Crystal & Space group & Theory & Remark & Near-Fermi-level density of states (DOS, window half-width ≈ 0.4 eV) [states/eV per atom] & Spin polarization near the Fermi level [%] & Maximum site-projected spin moment [Bohr magnetons] \\
\hline
Ni4RhSc & F-43m & HSE06 & doubtful: the cells may be in different spin or electronic states, so their differences needn't come from the stated change & 0.634 & -60.94 & 0.782 \\